{"formula": "Mg₄SO₃", "sg": "Pm-3m", "xc": "PBE+D3(BJ)", "enthalpy of formation [eV atom⁻¹]": -2.18}
{"formula": "CdZn₃O₄", "sg": "P3m1", "xc": "SevenNet-l3i5+D3(BJ) (machine-learned potential)", "enthalpy of formation [eV atom⁻¹]": -1.31}
{"formula": "Cr3Mo", "sg": "Fm-3m", "xc": "PBE", "enthalpy of formation [eV atom⁻¹]": 0.07}
{"formula": "Hf₂ZrTiS₈", "sg": "P2/m", "case": "2D sheet, number of layers: 1", "xc": "r²SCAN+D3(BJ)", "enthalpy of formation [eV atom⁻¹]": -1.72}
{"formula": "Ru3Ti2Al", "sg": "P-3m1", "xc": "PBE", "remark": "doubtful: it includes the strain energy of another functional's geometry", "enthalpy of formation [eV atom⁻¹]": -0.74}
{"formula": "HfZr₃Si₄S₄", "sg": "I4mm", "xc": "PW91", "remark": "doubtful: it includes the strain energy of another functional's geometry", "enthalpy of formation [eV atom⁻¹]": -1.20}
{"formula": "TaW₂Si₆", "sg": "Fmmm", "xc": "PBE", "enthalpy of formation [eV atom⁻¹]": -0.35}
{"formula": "Pt₄Ni₄Ge₃Si₅", "sg": "Pm", "xc": "PBE", "remark": "doubtful: it includes the strain energy of another functional's geometry", "enthalpy of formation [eV atom⁻¹]": -0.45}
{"formula": "WGeSi", "sg": "I4mm", "xc": "PBE", "enthalpy of formation [eV atom⁻¹]": -0.10}
{"formula": "ZrTiSi₄", "sg": "Pmmn", "xc": "LDA", "enthalpy of formation [eV atom⁻¹]": -0.71}
{"formula": "CaCu5-type LaNi₅", "measured": "formation enthalpy = -159.1 kJ/mol (298 K, HCl solution calorimetry)", "xc": "optB88-vdW", "enthalpy of formation [eV atom⁻¹]": -0.32}
{"formula": "SiAl₂", "sg": "P-3m1", "xc": "PW91", "enthalpy of formation [eV atom⁻¹]": 0.17}
{"formula": "ZnSnAsP", "sg": "Cc", "xc": "r2SCAN", "enthalpy of formation [eV atom⁻¹]": -0.27}
{"formula": "NbMoB₄", "sg": "Immm", "xc": "optB88-vdW", "enthalpy of formation [eV atom⁻¹]": -0.47}
{"formula": "MnVAlB2", "sg": "C2/m", "xc": "LDA", "remark": "doubtful: it includes the strain energy of another functional's geometry", "enthalpy of formation [eV atom⁻¹]": -0.59}
{"formula": "Sn2GeSi", "sg": "P3m1", "xc": "PBEsol", "remark": "doubtful: it includes the strain energy of another functional's geometry", "enthalpy of formation [eV atom⁻¹]": 0.19}